Computed values

* a-Si0.85O0.1H0.05 (density 2.295 g/cm³): r2SCAN+rVV10 (remark: a learned potential made the glass) Young's modulus 106 GPa, mean bond length 2.271 Å, formation energy -0.166 eV/atom, pressure 0.99 GPa